Simulation summary

Within MS2, TaNbSi₄ (Cm, #8) is found to have a DOS near EF (about ±0.2 eV) of 0.552 states/eV per atom.
Ti₃In (Pm3̄m, #221) was studied in DFT-LDA, where its DOS near EF (about ±0.2 eV) equals 0.985 states/eV per atom.
NbO (Pm-3m) was studied in optB88-vdW, where its DOS near EF (about ±0.2 eV) equals 0.382 states/eV per atom.
Sr2NaLaIr (P4/mmm) was studied in HISS, where its DOS near EF (about ±0.2 eV) equals 0.511 states/eV per atom.
IrWO₅ (I4mm, #107) was studied in DFT (PBEsol) (remark: doubtful), where its DOS near EF (about ±0.2 eV) equals 0.468 states/eV per atom and its largest on-site spin moment equals 0.909 Bohr magnetons.
Ta₂Ti₂Ir₃Rh (Fmmm, #69) was studied in HSE06 hybrid DFT, where its DOS near EF (about ±0.2 eV) equals 0.665 states/eV per atom.
CaAl₂Cu₄ (I4/mmm, #139) was studied in DFT (PBEsol), where its DOS near EF (about ±0.2 eV) equals 0.332 states/eV per atom, its Voigt–Reuss–Hill shear modulus equals 49.29 GPa, its Hill-averaged Young's modulus equals 127.5 GPa, its c11 equals 181.6 GPa, its c12 equals 88.08 GPa and its c13 equals 44.31 GPa.
CoS (F4̄3m, #216) was studied in WC, where its DOS near EF (about ±0.2 eV) equals 1.046 states/eV per atom and its Fermi-surface average of vF equals 4.607 10⁵ m/s.
TaNbWSi₆ (P2, #3) was studied in rev-vdW-DF2, where its DOS near EF (about ±0.2 eV) equals 0.284 states/eV per atom.
BaZn3Si (R3m) was studied in HSE12s, where its DOS near EF (about ±0.2 eV) equals 0.496 states/eV per atom.
Within r2SCAN meta-GGA, ZrHf₂Mo (P4/mmm, #123) is found to have a DOS near EF (about ±0.2 eV) of 1.445 states/eV per atom, a Fermi-surface average of vF of 3.484 10⁵ m/s, a ħω_p (directional average) of 5.293 eV, an intraband plasma energy for polarisation parallel to the basal plane of 5.838 eV, a Drude ħω_p (c-axis component) of 3.984 eV and a direction-averaged resistivity scaling figure of merit (ρ0λ) of 7.129 10⁻¹⁶ Ω m².
Within HSE06 hybrid DFT, W₃TaRh₂ (Fmm2, #42) is found to have a DOS near EF (about ±0.2 eV) of 0.655 states/eV per atom.